First-principles data

formula & space group & functional & remark & result \\
\hline
CsFe$_2$KO$_9$PV & C2/m, No. 12 & r2SCAN+U & - & density 3.63 g/cm³ \\
CoCr$_4$Te$_8$ & P$\bar{3}$m1, No. 164 & r2SCANh & the magnetic order is undecided & largest atomic moment 3.30 μB; magnetisation 0.40 T; lead of parallel spins over the best other order 20 meV per magnetic atom \\